compound & space group & case & functional & remark & formation energy [eV/atom] \\
\hline
W$_{3}$Nb$_{3}$Al$_{2}$C$_{4}$ & P3m1 & - & r2SCAN & - & -0.28 \\
SnSSe & P3m1 & - & PBE+D3(BJ) & - & -0.45 \\
MnGa$_{4}$ & Im$\bar{3}$m & - & MACE-MPA-0 (machine-learned potential) & - & -0.21 \\
KBiHf$_{2}$O$_{6}$ & Amm2 & started as Amm2 & r2SCAN & doubtful: it includes the strain energy of another functional's geometry & -2.97 \\